First-principles data

Crystal & Symmetry & Case & Functional & Remark & Axial ¹⁸³W hyperfine coupling b (A∥ = a + 2b) [MHz] \\
\hline
monoclinic HfO2 & P21/c & Lu on Hf's site next to W on Hf's site, charge 0, spin 1/2, about C1 symmetry, nucleus: W with 7 O at 1.92 to 2.22 Å, part of the defect and with the most spin & HSE06 hybrid DFT & transition-metal guests' couplings missed their lab check; the orbital term is left out, and may be large; the isotropic part lacks core polarization; in a test radical the isotropic part was over 25% off the all-electron value & 36.9 \\